| crystal | space group | case | theory | remark | result |
|---|---|---|---|---|---|
| monoclinic ZrO2 | P21/c | interstitial H next to interstitial O, charge -1, atom: Zr with 8 O at 2.07 to 2.34 Å, 2.2 Å from the defect | PBEsol ΔSCF on r²SCAN geometries | such values missed their lab check, which had only other elements | Zr 3d core-level shift relative to the perfect crystal -0.29 eV |
| amorphous phase of InGaZnO$_4$ (270 K/ps quench) | - | O atom (bonded to 2 In and 2 Zn at 1.95 to 2.24 Å), defect-free, melt-quenched sample 5 | r2SCAN meta-GGA | such values missed their lab check; a learned potential made the glass | NQCC C_Q for ¹⁷O -2.71 MHz; η$_Q$ 0.18 |
| dissociative electron attachment to gas-phase AlCl2(AsH3) producing AlCl2⁻ and AsH3 | - | - | B2GP-PLYP-D3(BJ)//ωB97X-D3(BJ) | not checked against measurements | thermochemical threshold at 0 K -1.80 eV |
| aqueous conversion of [Ce(NO3)(H2O)8]²⁺ (capped square antiprismatic, doublet, ligand bound by 1 O) to [Ce(NO3)(H2O)7]²⁺ (capped square antiprismatic, doublet, ligand bound by 2 O) | - | balanced by liquid water; ligand, in any protonation state: nitrate | r²SCAN-D4/SMD//B3LYP-D4 with no outer waters | not checked against measurements; Ce's f orbital was held fixed, which can move it by several kJ/mol | standard Gibbs energy change (ΔG°, 25 °C) -13.3 kJ mol⁻¹ |